{"compound": "the gas-phase reaction SiH2Me2 → SiHMe2 + H", "method": "a collision-limit estimate on CCSD(T)//PBE0-D3(BJ)", "remark": "not checked against measurements", "log10 of an upper bound on the high-pressure rate constant in s⁻¹ at 200 °C": -26.0, "log10 of an upper bound on the high-pressure rate constant in s⁻¹ at 300 °C": -18.5, "log10 of an upper bound on the high-pressure rate constant in s⁻¹ at 400 °C": -13.2}